Task: estimate the r2SCAN + a Boltzmann size-effect model result for Zr4Al3 (space group P6/mmm) (single-crystalline, (0001) top surface, in-plane current with I ⟂ [11-20], specularity parameter p = 0 at all surfaces) (remark: not checked against measurements; its bulk resistivity comes from a calculation that missed its lab check).
Answer: film resistivity ρ at t = 5 nm, T = 295 K 41.0 micro-ohm cm, film resistivity ρ at t = 10 nm, T = 295 K 35.6 micro-ohm cm and film resistivity ρ at t = 20 nm, T = 295 K 32.7 micro-ohm cm

Task: estimate the LAK on r2SCAN geometries result for a Zn atom (bonded to 4 O; 2.51 Å from the defect) at interstitial H (charge -1; as a hydroxyl; nearest metals Zn at 2.5 Å, Zn at 2.6 Å, In at 2.7 Å, In at 2.9 Å and Zn at 2.9 Å) in In-Ga-Zn oxide (amorphous, 2:1:3 metal atomic ratio) (remark: such values missed their lab check; a learned potential made the glass; it may ionize in a larger cell; metals trap two of the electrons, and in HSE06 such forms are almost never as stable as charge +1).
Answer: QCC C_Q for Zn-67 38.7 MHz

Task: estimate the r2SCAN+rVV10 result for a 180° domain wall on the (100) plane of Pca2_1 Hf0.5Zr0.5O2 (with the tetragonal pattern reversed and the polar layers in register, cations ordered in planes that alternate along a).
Answer: average zirconium bond length within a domain 2.159 Å, average hafnium bond length within a domain 2.144 Å, ⟨d(Hf)⟩ at the DW 2.144 Å, ⟨d(Zr)⟩ at the DW 2.184 Å, mean Zr bond length at the transition state for domain-wall motion 2.163 Å and mean Hf bond length at the transition state for domain-wall motion 2.143 Å

Q: What does detailed balance with unit sticking on RPBE//rev-vdW-DF2 give for AlH3(N(CH3)3) adsorbed on Al-terminated γ-TiAl(110) (remark: the same calculation in rev-vdW-DF2 missed its lab check on binding energies)?
A: The log10 k_des(200 °C) in s⁻¹ is 7.4, the log10 k_des(300 °C) in s⁻¹ is 9.2 and the log10 k_des(400 °C) in s⁻¹ is 10.4.

Task: estimate the RPBE ΔSCF on r2SCAN+rVV10 geometries result for a Br atom (bonded to 3 Cu of the surface; one of 2 alike) of reacted GeBr4 (split into Br2Ge (on Cu) and 2 × Br (on Cu)) on clean Cu(111) surface (areal coverage of 1.14 per square nanometer) (remark: its lab check passed, but had no case like this; other products may be lower).
Answer: Br 3d5/2 XPS peak position on a Fermi-referenced binding-energy scale calibrated with one measured line 68.79 eV

Task: estimate the ωB97M-V/SMD//B3LYP-D4 with 12 explicit outer waters plus a DLPNO-CCSD(T) correction found without them result for the reaction [Ga(NH2OH)(H2O)5]³⁺ + NH2OH ⇌ [Ga(NH2OH)2(H2O)4]³⁺ + H2O in aqueous solution (ligand, in any protonation state: hydroxylamine) (remark: the same calculation in ωB97M-V/SMD missed its lab check; the method's mean absolute error on like measurements is 2.3 log units).
Answer: base-10 logarithm of the binding constant K at 25 °C 5.6

Q: What does LC-ωPBE-D3(BJ)/SMD//B3LYP-D4 with no outer waters give for [Sb(OH)3](aq) + C2H4O2 ⇌ [Sb(C2H3O2)(OH)2(H2O)](aq) (ligand, in any protonation state: acetate) (remark: not checked against measurements, and ωB97M-V/SMD's mean absolute error on binding constants is 8.1 log units)?
A: The common logarithm of the reaction equilibrium constant at 25 °C is -2.1.

Q: What does HISS give for O vacancy with 2 added H atoms near the amorphous Al2O3/amorphous InGaZnO4 interface (d_int = 2.5 Å (in a-InGaZnO4, from interface #2)) (remark: one site in one model; a nearby site is lower; a lower state of another sort isn't counted; a lower structure may be missing; includes a wider rearrangement of the stack; not checked against measurements)?
A: The E_B (positive = exothermic binding) from 2 atomic H, same charge +2 on both sides of the reaction is 6.48 eV.

Q: What does vdW-DF2 give for 3-hexyne adsorbed on W(110), with half a layer of O in threefold hollows (2×1) (coverage 0.88 per nm², intact) (remark: not checked against measurements; a bond of the surface opens)?
A: The adsorption energy (negative if bound) is -2.06 eV.

Q: What does r2SCAN+rVV10 give for the clean Ru(0001) surface after uptake of 7.9 H atoms/nm² (0.76 nm² surface cell)?
A: The n_bb,broken per simulation cell is 0.0.

Q: What does HISS + transition-state theory with r2SCAN prefactors give for O-site vacancy in 2:1 Ga:Zn amorphous oxide (cation atomic ratio) (168-atom model no. 6) (remark: a learned potential made the glass; not checked against measurements; the highest saddle's energy is only estimated)?
A: The log10 of the defect diffusion coefficient in cm²/s at 100 °C, with the Fermi level at the CBM and trapping at charge 0 is -45.7, the log10 of the defect diffusion coefficient in cm²/s at 200 °C, with the Fermi level at the CBM and trapping at charge 0 is -36.2, the log10 of the defect diffusion coefficient in cm²/s at 300 °C, with the Fermi level at the CBM and trapping at charge 0 is -30.0 and the log10 of the defect diffusion coefficient in cm²/s at 400 °C, with the Fermi level at the CBM and trapping at charge 0 is -25.7.

Q: What does CCSD(T)//ωB97X-D3(BJ) give for the gas-phase ion-pair formation e⁻ + GaMe(OAc) → Ga(OAc)⁺ + CH3⁻ + e⁻ (remark: not checked against measurements)?
A: The thermochemical onset at 0 K is 9.98 eV.